Simulation summary

LDA predicts that cubic Tm-In compound TmIn₃(111) (space group Pm-3m) (film 5.3 angstroms in thickness) has a work function φ of 3.73 eV.